DFT results

Q: What does r2SCAN+D3(BJ) give for a freestanding sheet of ScPS4 (scandium thiophosphate) (P-1, No. 2) (2-layer)?
A: The ionization potential (IP) is 6.69 eV.